Calculations on Hf3Si3N8 (No. 166) with MACE-MPA-0 (machine-learned potential) (remark: without LO-TO splitting) yield a highest-frequency Γ mode without LO–TO splitting of 841 cm-1.